DFT results

formula & symmetry & case & functional & result \\
\hline
Al$_{3}$Zn & Pm$\bar{3}$m & spin-orbit: if heavy & r2SCAN & ω$_{log}$ 21.5 meV; clean-limit λ$_{L}$ (r2SCAN, SOC-corrected where applicable) 20 nm; clean-limit coherence length (r2SCAN, with any SOC correction) 1210 nm; superconducting gap variation across the Fermi surface (r2SCAN, SOC-corrected where applicable) 29 %; λ$_{ep}$⟨(ħω)²⟩ in r²SCAN, including any correction for spin–orbit coupling 327 meV² \\
Mg2ZnSbAs & P3m1 & - & r2SCAN & ΔE$_{f}$ -0.5 eV/atom \\
OsTa$_{3}$ & P4/mmm & - & PBEsol & ΔE$_{f}$ -0.3 eV/atom \\
Cd$_{4}$SeS$_{3}$ & I$\bar{4}$2m & - & r2SCAN & electron DOS mass 0.14 m_0; m*$_{DOS}$,h 2.34 m_0; smallest vertical gap to the next band up among states near the conduction band edge 2.30 eV; electron effective mass in the lightest direction 0.15 m_0; electron effective mass in the heaviest direction 0.15 m_0; magnitude of the exchange splitting of the conduction band edge 0.00 eV \\